bare (110)-oriented tungsten surface, surface W atom (bonded to H and 10 W; level with the adsorbate-free surface's top heavy atom; one of 2 alike) beside the adsorbed product of the step SiH4 → SiH3* + H*, surface coverage 0.88 nm⁻²
functional: r2SCAN on r2SCAN+rVV10 geometries
remark: the product may have lower forms
Bader charge of W (ground state): 0.13 e
Bader charge of W (with the core hole, counting its charge): -0.45 e